Calculated properties

Within r2SCAN meta-GGA, an O atom (bonded to 1 In, 1 Ga and 1 Zn at 1.78 to 2.11 Å) in amorphous InGaZnO4 cooled from the melt at 3 K/ps (sample 8, generated by quenching, no defect introduced) (remark: such values missed their lab check; a learned potential made the glass) is found to have a quadrupole coupling C_Q of ¹⁷O of -4.71 MHz and a field-gradient asymmetry η of 0.69.